HfSi in Cmmm, on the lattice of TiSi
functional: PET-OMAD-S (machine-learned potential)
Hill-averaged shear modulus G_H: 79.90 GPa
polycrystalline Young's modulus (Hill): 216.6 GPa
isotropic Poisson ratio (VRH): 0.355
longitudinal sound speed in the polycrystalline material: 5.407 km s⁻¹
S-wave velocity of the polycrystalline material: 2.562 km s⁻¹
Debye temperature from elastic constants: 355.3 K

In₂GaAs₃ in Imm2, +1% biaxial strain parallel to (001)
functional: PBE+D3(BJ)
E(ε) − E(0): 1.257 meV/atom
avg. in-plane stress (+ = tension): 0.744 GPa